First-principles data

K2Zn3GaAs4 (potassium zinc gallium arsenide) (C222)
functional: DFT-r2SCAN
theoretical electronic band gap: 0.0 eV

CoF3 (C2/c), transition: Néel
functional: r2SCAN+U fit to orders, Monte Carlo
antiferromagnetic ordering temperature T_N by total-energy mapping: 371 K
measured: CoF3 (rhombohedral): Néel temperature 460 K (G-type)

RbCaYF6 (P-6)
functional: DFT-HSE06
theoretical smallest direct gap: 9.36 eV
ρ_calc: 4.36 g/cm³
E_hull (compound itself excluded from the hull): 68 meV atom⁻¹

Co-Ga compound CoGa3 (Pnma)
functional: DFT-PBE
magnetization M: 0.0 μ_B/atom

K2HgCdP2 (potassium mercury cadmium phosphide) (Ibam)
functional: DFT-HSE06
theoretical smallest direct gap: 0.81 eV

chalcopyrite CuGaSe2 (I-42d), species: O2
functional: DFT-r2SCAN
energy liberated on incorporation of O2: 4.48 eV per molecule
O2 mass uptake (step 1): 4.1 %

Ca2MgAs2 (calcium magnesium arsenide) (Cmc2_1)
functional: DFT-r2SCAN
magnetization M: 0.0 μ_B/atom

Sc-In-Sn compound ScIn2Sn (I4/mmm), spin polarization neglected
functional: DFT-r2SCAN
incompressibility: 67 GPa

K7As3 (potassium arsenide) (R3m)
functional: DFT-HSE06
theoretical electronic band gap: 0.4 eV

Pt-Au-In compound PtAu5In2 (Pmm2)
functional: DFT-r2SCAN
E_form: -0.2 eV/atom

MgFeSiO4 (Imma)
functional: DFT-r2SCAN
E_form: -2.5 eV/atom

double perovskite Sr2MnReO6
functional: r2SCAN+rVV10
magnetization M: 0.3 μ_B/atom
measured: saturation moment per atom 0.28 μB (double perovskite, 4.2 K, at 5 T)

NdSmO3 (neodymium samarium oxide) (Ibca)
functional: DFT-r2SCAN
mean atomic volume: 17 Å3/atom

CuSbF8 (Cmme)
functional: DFT-PBE
mean atomic volume: 17 Å3/atom

Cs2KAuSe2 (cesium potassium gold selenide) (Ibam)
functional: DFT-PBEsol
ρ_calc: 5.15 g/cm³

Y2MgSiO6 (P2_1/c)
functional: DFT-r2SCAN
E_form: -3.5 eV/atom

Ir-In compound IrIn2 (Fddd)
functional: DFT-PBE
incompressibility: 110 GPa

OsAsTe (P21/c)
functional: DFT-r2SCAN
ρ_calc: 10.83 g/cm³
atomization energy per atom: 4.55 eV/atom
measured: density 10.99 g/cm³ (arsenopyrite type, 298 K, X-ray density)

Ti5Be2B4 (titanium beryllium boride) (Cmmm)
functional: DFT-r2SCAN
E_form: -0.6 eV/atom

BaTh2O2N2 (R-3m)
functional: r2SCAN+rVV10
E_form: -2.6 eV/atom

HfMn3Rh4 (Cmmm)
functional: DFT-r2SCAN
mean atomic volume: 15 Å3/atom

CaMo2O7 (P-1)
functional: DFT-r2SCAN
theoretical smallest direct gap: 3.46 eV

Li2MgGe5 (I-42d)
functional: DFT-HSE06
theoretical smallest direct gap: 1.32 eV

CaLaRu4 (F-43m)
functional: DFT-PBE
largest site-resolved magnetic moment: 0.34 Bohr magnetons
saturation magnetic polarisation J_s: 0.14 T
magnitude of the spin polarization at the Fermi level: 51 %
energy gain of the FM state over the most stable alternative spin configuration: 5 meV per magnetic atom